Calculations on S substituting for Al at the Σ5 (310)[001] symmetric tilt grain boundary in θ-CuAl2 (1.1 solute atoms per nm²) with PBEsol + Landauer transport (remark: the same calculation in r2SCAN missed its lab check on pure metals' clean boundaries; may include another fault beside the boundary; may not be converged) yield an increase in resistance-area product over the clean boundary of 0.19 fΩ m², an area-specific resistance of 0.637 fΩ m², an electron reflection coefficient R (mean) of 37.9 % and an area-normalised Landauer conductance, G/A of 0.5943 ×10¹⁵ S/m².

Calculations on Sc on Ga's site next to a vacancy of Ga in wurtzite GaN [P63mc] (in its lowest form at each charge) with DD-r2SCAN (remark: not checked against measurements) yield a relaxation volume ΔV<sub>rel</sub> of the -2 charge state, Fermi energy at the valence band edge of 8.6 Å3, an Ω<sub>rel</sub> for q = -2 with E<sub>F</sub> at the conduction-band minimum of -3.4 Å3, a linear strain dependence of the formation energy under in-plane biaxial tension on (001), defect charge -2, Fermi level pinned at the valence band edge of -202 meV/%, a strain sensitivity of the defect formation energy under [100] uniaxial tensile stress, signed minimum over orientations (q = -2, Fermi level at VBM) of -81 meV/% and a max. dE_f/dε over orientations (uniaxial stress ∥ [100], tensile ε > 0, q = -2, E<sub>F</sub> = E<sub>VBM</sub>) of -59 meV/%.

Calculations on SiH<sub>3</sub>F/HfSi(210) (Si termination, lattice parameters b < c < a) with rev-vdW-DF2 (remark: this method missed its lab check on binding energies) yield a harmonic Gibbs free energy of adsorption at 10 Pa and 200 °C of -0.16 eV, a harmonic Gibbs free energy of adsorption at 10 Pa and 300 °C of 0.09 eV and a harmonic Gibbs free energy of adsorption at 10 Pa and 400 °C of 0.34 eV.

Calculations on a Ga atom (bonded to 4 O and 1 H; to 4 O without the defect; 1.97 Å from the defect) at interstitial H (charge -1; as H on metal; nearest metals Ga at 1.9 Å, Ga at 2.0 Å, In at 2.0 Å, Zn at 2.6 Å and In at 3.3 Å) in non-crystalline In–Ga–Zn oxide with [In]:[Ga]:[Zn] = 2:3:1 with DFT (r2SCAN) (remark: such values missed their lab check; a learned potential made the glass; usually not the lowest form at this charge) yield a nuclear quadrupole coupling constant C_Q of ⁷¹Ga of 24.4 MHz and a quadrupole asymmetry parameter η of 0.52.

Calculations on the (H<sub>i</sub>–V<sub>In</sub>) defect complex in IGZO (InGaZnO<sub>4</sub>) [#10] (cation-ordered model, 6-fold O-coordinated In site, mean neighbour distance 2.19 Å, spin moment 2 μB at charge +2 and 1 μB at charge +1) with DFT (r2SCAN) (remark: the same atoms are lower as another defect; one vibration describes it poorly; one charge would lose its carrier to a band; such values missed their lab check) yield an effective phonon energy at charge +2, +2/+1 configuration coordinate of 15 meV, a HR factor, q = +1, starting at the q = +2 geometry of 54 and an effective phonon energy at charge +1, +2/+1 configuration coordinate of 25 meV.

With DFT (PBEsol), we obtain for SrTiO<sub>3</sub> (perovskite, 8 f.u. cell, 4 Bi in place of Sr, 4 Sc in place of Ti) (one SQS, cell shape and volume relaxed to zero stress, space group Cc) (remark: not checked against measurements) a lowest Γ-point optical phonon frequency (40-atom cell, no LO-TO splitting) of 50 cm-1 and an ω<sub>max</sub>(Γ) (optical modes, 40-atom cell, no LO-TO splitting) of 780 cm-1.

With DFT (r2SCAN), we obtain for Sn migration by the vacancy mechanism in 3C-SiC [F-43m] (path: the lowest for long-range travel, on Si's site, paired with a vacancy of Si, charge +1) (remark: not checked against measurements) an E<sub>m</sub>(ΔV/V<sub>0</sub> = -1.5%, hydrostatic strain) of 7.493 eV, an E<sub>m</sub>(ΔV/V<sub>0</sub> = +1.5%, hydrostatic strain) of 6.954 eV, an E<sub>m</sub> at -2% biaxial (001) in-plane strain, most favourable orientation of 7.082 eV, an E<sub>m</sub> at +2% biaxial (001) in-plane strain, most favourable orientation of 6.305 eV, an E<sub>m</sub> under [110] uniaxial stress at -1% strain (most favourable orientation) of 7.299 eV and an E<sub>m</sub> under [110] uniaxial stress at +1% strain (most favourable orientation) of 7.086 eV.

Calculations on Hacac adsorbed on Al-terminated Ni2Al3(10-11) (Hacac: acetylacetone (enol)) with rev-vdW-DF2 (remark: this method missed its lab check) yield an adsorption energy, with more negative values meaning stronger binding of -2.82 eV and a ΔE<sub>f</sub> (vs. CH<sub>4</sub>(g), H<sub>2</sub>O(g), H<sub>2</sub>(g)) of 2.47 eV.